First-principles data

* tetragonal InLaTe (space group P4/nmm, No. 129): r²SCAN+rVV10 density 6.88 g/cc, energy relative to competing phases 149 meV/atom, E_coh per atom 4.29 eV atom⁻¹, total DOS at the Fermi energy 0.77 per eV per atom
* tetragonal ordered In₀.₅Al₀.₅P (space group P4₁2₁2, No. 92): r²SCAN+rVV10 density 3.54 g/cc, energy relative to competing phases 81 meV/atom, E_coh per atom 3.83 eV atom⁻¹
* tetragonal Ba₈As₂Se₅ (space group I4/mmm, No. 139): r²SCAN+rVV10 density 4.67 g/cc, energy relative to competing phases 109 meV/atom, E_coh per atom 4.43 eV atom⁻¹, total DOS at the Fermi energy 0.22 per eV per atom
* CsZrTe2 (space group R-3m): r²SCAN+rVV10 density 5.81 g/cc, energy relative to competing phases 53 meV/atom, E_coh per atom 4.11 eV atom⁻¹, total DOS at the Fermi energy 0.55 per eV per atom
* rhombohedral Pd₂NiZr (space group R3m, No. 160): r²SCAN density 10.02 g/cc, E_coh per atom 5.31 eV atom⁻¹, total DOS at the Fermi energy 0.337 per eV per atom
* monoclinic Al₇CuZr₄ (space group P2/m, No. 10): r²SCAN density 4.96 g/cc, energy relative to competing phases -13 meV/atom, E_coh per atom 4.92 eV atom⁻¹, total DOS at the Fermi energy 0.43 per eV per atom
* orthorhombic Al₂PtOs₃ZrHfBa (space group Pmmn, No. 59): PBEsol density 11.85 g/cc, energy relative to competing phases 54 meV/atom, total DOS at the Fermi energy 0.34 per eV per atom
* cubic Pd₈B (space group Fm-3m, No. 225): r²SCAN density 11.12 g/cc, E_coh per atom 4.45 eV atom⁻¹, total DOS at the Fermi energy 0.85 per eV per atom